Computed values

rhombohedral As4BGa2In (space group R3m, #160) was studied in DFT (PBEsol), where its heat of formation equals -0.01 eV per atom.
Within r2SCAN meta-GGA, La2CrNiO6 (space group R-3) is found to have a heat of formation of -2.82 eV per atom.
orthorhombic Hf3O8V (space group Immm, #71) was studied in DFT (PBEsol), where its heat of formation equals -3.17 eV per atom.
AgAlGeSe2S2 (space group C2) was studied in MACE-MPA-0 (machine-learned potential), where its heat of formation equals -0.52 eV per atom.
tetragonal GePd8Si3 (space group I4mm, #107) was studied in DFT (PBEsol), where its heat of formation equals -0.64 eV per atom.
hexagonal Fe3PbSn2 (space group P-6m2, #187) was studied in DFT-LDA (remark: doubtful: it includes the strain energy of another functional's geometry), where its heat of formation equals 0.21 eV per atom.
monoclinic CaMnO8Se2 (space group C2/m, #12) was studied in DFT (PBEsol), where its heat of formation equals -1.33 eV per atom.
Within LAK, rhombohedral PSc2Sn (space group R-3m, #166) (remark: doubtful: it includes the strain energy of another functional's geometry) is found to have a heat of formation of -1.02 eV per atom.
rhombohedral Cl6HfMn (space group R-3, #148) was studied in WC (remark: doubtful: it includes the strain energy of another functional's geometry), where its heat of formation equals -1.67 eV per atom.
Within DFT (PBEsol), rhombohedral GeMgO6Sc2 (space group R3, #146) is found to have a heat of formation of -2.88 eV per atom.
Within WC, hexagonal RhRuTa (space group P63/mmc, #194) (remark: doubtful: it includes the strain energy of another functional's geometry) is found to have a heat of formation of -0.34 eV per atom.
cubic Al2RuTi (space group F-43m, #216) was studied in DFT (PBEsol), where its heat of formation equals -0.56 eV per atom.
Within PET-OMAD-S (machine-learned potential), GaNV2 MAX phase is found to have a heat of formation of -0.92 eV per atom.
cubic HfPd4Zr (space group F-43m, #216) was studied in HSE06 hybrid DFT (remark: doubtful: it includes the strain energy of another functional's geometry), where its heat of formation equals -0.57 eV per atom.
trigonal HfN3RuZr (space group P3m1, #156) was studied in DFT-LDA (remark: doubtful: it includes the strain energy of another functional's geometry), where its heat of formation equals -1.42 eV per atom.
rhombohedral LiNbSe3 (space group R3c, #161) was studied in HSE06 hybrid DFT, where its heat of formation equals -0.86 eV per atom.
trigonal Al2NiPt3Y2 (space group P3m1, #156) was studied in DFT-LDA, where its heat of formation equals -1.05 eV per atom.
Within HSE06 hybrid DFT, rhombohedral Ga2MgPt2Zn2 (space group R-3m, #166) (remark: doubtful: it includes the strain energy of another functional's geometry) is found to have a heat of formation of -0.64 eV per atom.
tetragonal Mo5TaV2 (space group I4/mmm, #139) was studied in r2SCAN meta-GGA, where its heat of formation equals -0.12 eV per atom.
tetragonal B2C2Ca (space group I4/mcm, #140) was studied in r2SCAN meta-GGA, where its heat of formation equals -0.48 eV per atom.
Within r2SCAN meta-GGA, orthorhombic B4Nb2V (space group Immm, #71) is found to have a heat of formation of -0.78 eV per atom.
monoclinic SSeSn5Te3 (space group Cm, #8) was studied in HSE06 hybrid DFT, where its heat of formation equals -0.30 eV per atom.
monoclinic HfN3NbV (space group Cm, #8) was studied in PET-OMAD-S (machine-learned potential), where its heat of formation equals -1.40 eV per atom.
tetragonal NiPdZn5 (space group P4/mmm, #123) was studied in HSE06 hybrid DFT (remark: doubtful: it includes the strain energy of another functional's geometry), where its heat of formation equals -0.24 eV per atom.
IrPtSi2 (space group Pmn21) was studied in r2SCAN meta-GGA, where its heat of formation equals -0.77 eV per atom.
cubic AlAuTi (space group F-43m, #216) was studied in MACE-MPA-0 (machine-learned potential), where its heat of formation equals -0.34 eV per atom.
Ti3Ta3C4Si2 (space group P3m1) was studied in rSCAN (remark: doubtful: it includes the strain energy of another functional's geometry), where its heat of formation equals -0.84 eV per atom.
Within DFT (PBEsol), ZrCoGa5 (space group P4/mmm) is found to have a heat of formation of -0.47 eV per atom.
Within HSE06 hybrid DFT, cubic CaCu4Y (space group F-43m, #216) is found to have a heat of formation of -0.08 eV per atom.
Within BEEF-vdW, tetragonal Ba2ClO3Sc (space group P4/nmm, #129) is found to have a heat of formation of -3.15 eV per atom.
hexagonal dizirconium silicide (space group P63/mmc, #194) was studied in DFT-LDA, where its heat of formation equals -0.69 eV per atom. When Zr2Si (I4/mcm) is measured, the formation enthalpy is -210 kJ/mol (298 K).
Ca2LaAgF8 (space group I4/mmm) was studied in DFT (PBEsol), where its heat of formation equals -3.48 eV per atom.